Calculated properties

According to RPBE//rev-vdW-DF2, NH2 adsorbed on Ru(0001) precovered with 0.6 cymene per nm² (1.59 nm² cell, cymene: p-cymene) (remark: the same calculation in rev-vdW-DF2 missed its lab check on clean surfaces) has a formation energy (against NH3(g) and H2(g)) of -0.12 eV.

According to optB88-vdW//rev-vdW-DF2, adsorbed SiH₂Br on Mo(321) (remark: the same calculation in rev-vdW-DF2 missed its lab check) has a formation energy (against SiH4(g), HBr(g) and H2(g)) of -3.12 eV.